Calculated properties

r2SCAN predicts that antifluorite Rb2Se(110) surface has a surface energy of 0.22 J/m². r2SCAN+rVV10 gives Bi2SnTe4 in No. 166 a shear modulus of 22 GPa and a Young's modulus of 55 GPa. r2SCAN gives the neutral point defect V_N in HfN4YZr2 in No. 160 a change of the net moment by a vacancy of 0.00 μB. r2SCAN+rVV10 predicts that La5Ga2Bi in I4/mcm has an elongation of the equilibrium shape of 1, a flatness of the equilibrium shape of 1.166, a share of the equilibrium shape on its main form of face of 20 %, a mean surface energy of the equilibrium shape of 0.96 J/m², a formation energy of a 5 nm particle of -0.475 eV per atom and a sphericity of the equilibrium shape of 0.96.